{"compound": "Rb2Si4O9", "space_group": "P-1", "system": "temperature: 300", "method": "Boltzmann equation in the hybrid HSE06", "κl,avg (HSE06, T = 300 K) [W/mK]": 1.15, "κL along the lowest-κ direction at 300 K (HSE06, BTE) [W/mK]": 0.66, "ratio of maximum to minimum directional lattice thermal conductivity at 300 K from the Boltzmann transport equation with HSE06": 2.16, "mean relative phonon linewidth at 300 K (BTE, HSE06) [%]": 4.24, "HSE06 BTE fraction of phonon thermal conductivity arising from intermode tunneling at 300 K [%]": 30.44}
{"compound": "Ge4SeS7", "space_group": "C2/c", "system": "(001) surface", "method": "r2SCAN+rVV10", "ionization potential (IP) [eV]": 6.2}
{"compound": "Nd2GeSe", "space_group": "P4/mmm", "method": "anisotropic Eliashberg theory in r2SCAN", "anisotropic Eliashberg Tc (r2SCAN) [K]": 0.0}
{"compound": "α-Zn3P2", "space_group": "P42/nmc", "system": "temperature: 300", "method": "Boltzmann equation in PET-MAD, on a structure that the potential relaxed and DFT didn't", "proportion of lattice thermal conductivity due to interband phonon tunnelling at 300 K (Boltzmann transport, machine-learned interatomic potential) [%]": 56.00, "four-phonon scattering fraction for heat-carrying phonons at 300 K (BTE, MLIP) [%]": 21.0, "phonon MFP at 50% of cumulative κL at 300 K from the Boltzmann transport equation with an MLIP [nm]": 1.2, "a-axis lattice thermal conductivity at 300 K (BTE, machine-learned potential) [W/mK]": 0.84, "κph,b (300 K, MLIP + BTE) [W/mK]": 0.84, "lattice thermal conductivity κL in the c direction at 300 K from the phonon BTE with a machine learning interatomic potential [W/mK]": 0.57}
{"compound": "Sc4Zr3Ge2N10", "space_group": "P-3m1", "method": "r2SCAN meta-GGA", "formation enthalpy [eV per atom]": -1.6}
{"compound": "TlCu3In7Te12I", "space_group": "R3", "system": "(01-12) slab", "method": "r2SCAN+rVV10", "remark": "may be polar", "γ_surf [J/m^2]": 0.4}
{"compound": "NdHf3S6", "space_group": "C2/m", "method": "r2SCAN+rVV10, for the best-conducting or the mean polarisation", "lowest plasmon resonance energy (max-conductivity or avg. polarization) [eV]": 1.91}
{"compound": "magnesium iron hydride Mg2FeH6", "space_group": "Fm-3m", "system": "temperature: 300", "method": "Boltzmann equation in r2SCAN", "isotropic average of the lattice thermal conductivity at 300 K at the r2SCAN level [W/mK]": 7.5, "smallest principal value of the lattice thermal conductivity tensor at 300 K from the Boltzmann transport equation with r²SCAN [W/mK]": 7.50, "κL anisotropy (max/min) at 300 K from the r²SCAN phonon BTE": 1.00, "mean fractional phonon linewidth ⟨Γ/ω⟩ at T = 300 K from r²SCAN [%]": 6.4, "off-diagonal share of the lattice thermal conductivity at 300 K from r2SCAN Boltzmann transport [%]": 7.00}
{"compound": "rubidium potassium oxide Rb2K4O", "space_group": "P-6m2", "system": "(11-20) slab", "method": "r2SCAN meta-GGA", "γ_surf [J/m^2]": 0.1}
{"compound": "Ge13Te10S3", "space_group": "R3", "system": "temperature: 300", "method": "derived from AMSET without the carriers' screening of phonons (r2SCAN's bands fitted to HSE06's, with spin-orbit coupling), and from the phonons' Boltzmann equation (r2SCAN+rVV10)", "dimensionless figure of merit at 300 K, optimised over hole concentration, using the computed phonon thermal conductivity": 0.48}
{"compound": "calcium copper platinum oxide CaCuPt2O6", "space_group": "Cmmm", "method": "r2SCAN meta-GGA", "shear modulus [GPa]": 61, "E-modulus [GPa]": 166}
{"compound": "PbCoSiO4", "space_group": "P6_3", "method": "r2SCAN+U", "bulk modulus B0 [GPa]": 48}
{"compound": "Sn2Sb2Se5", "space_group": "P-3m1", "system": "temperature: 900, bands: hse06, carriers: holes, doping: 19", "method": "phonons at Γ and the response to a field (r2SCAN)", "ħω_po [meV]": 19}
{"compound": "CuPt-ordered In2AsP", "space_group": "R3m", "system": "temperature: 300", "method": "r2SCAN meta-GGA", "κL,c(300 K) from DFT (r2SCAN) + phonon BTE [W/mK]": 35.10}
{"compound": "Cr3CN2", "space_group": "P4/mmm", "method": "r2SCAN meta-GGA", "net magnetization [Bohr magnetons per atom]": 0.0}
{"compound": "Cu3VSeS3", "space_group": "Pmn2_1", "method": "HSE06 hybrid DFT", "computed bandgap energy [eV]": 0.9}
{"compound": "LiGeTe2", "space_group": "P-1", "system": "temperature: 600, bands: hse06, doping: 21", "method": "Boltzmann transport at a constant relaxation time (r2SCAN's bands fitted to HSE06's, with spin-orbit coupling)", "CRTA Seebeck coefficient α at an n-type doping level of 10²¹ cm⁻³ and 600 K [μV/K]": -28, "inertial (conductivity) effective mass at 10²¹ electrons/cm³ and 600 K [m_0]": 0.92, "Nv*K* (n-type, n = 10²¹ cm⁻³, T = 600 K)": 0.4, "peak thermoelectric power factor (PF) for electrons at 600 K with a constant relaxation time of 10 fs [μW/(cm K²)]": 14.8, "doping-optimised n-type power factor along the most favourable axis at 600 K for a 10 fs scattering time [μW/(cm K²)]": 18.8, "ratio of the maximum n-type power factor along the best axis to the worst-axis power factor at the same carrier concentration and 600 K": 1.9}
{"compound": "Tl2PbO2", "space_group": "R-3m", "method": "r2SCAN meta-GGA", "formation enthalpy [eV per atom]": -0.8}
{"compound": "CoAl(BO3)2", "space_group": "P2/c", "system": "(100) slab, spin-paired calculation", "method": "r2SCAN meta-GGA", "γ_surf [J/m^2]": 1.2}
{"compound": "Si2C", "space_group": "P2_1", "method": "r2SCAN meta-GGA", "density ρ [g/cc]": 2.85, "cohesion energy [eV per atom]": 5.26, "total density of states (TDOS) at EF [per eV per atom]": 0.07}
{"compound": "lithium lanthanum antimonide Li6LaSb3", "space_group": "R-3m", "system": "temperature: 300", "method": "derived from AMSET without the carriers' screening of phonons (r2SCAN's bands fitted to HSE06's, with spin-orbit coupling), and from the phonons' Boltzmann equation (r2SCAN)", "peak n-type ZT at 900 K with the lattice thermal conductivity scaled from 300 K": 1.22}
{"compound": "In3AlS6", "space_group": "R3", "method": "r2SCAN meta-GGA", "bulk modulus B0 [GPa]": 87}
{"compound": "Li4TeO5", "space_group": "I4/m", "method": "r2SCAN meta-GGA", "bulk modulus B0 [GPa]": 69}
{"compound": "magnesium beryllium telluride MgBe7Te8", "space_group": "Cmc2_1", "method": "HSE06 hybrid DFT", "computed bandgap energy [eV]": 3.0}